## Mg2LaPd2 (space group I4/mmm, #139), (100) facet, slab thickness = 8.2 Å
DFT (r2SCAN) results
mean distance to the nearest neighbour: 2.735 Å
distance between the film's outermost nuclei: 6.480 Å
shortest distance between two atoms: 2.611 Å

## Ti2NiAs (space group P-1, #2), Pb_As defect, sublattice concentration 1/8
DFT (LDA) results
remark: doubtful: it includes the strain energy of another functional's geometry
substitution energy: 3.04 eV

## YSc4InN6 (space group Pm, #6)
hybrid DFT (HSE06) results
computed widest gap near the Fermi level: 1.569 eV
computed gap between filled and empty levels: 1.569 eV

## Ru3Ir2NiAl2 (space group P4/mmm, #123), (110) facet, slab thickness = 5.8 Å
r2SCAN+rVV10 results
surface energy: 3.08 J/m²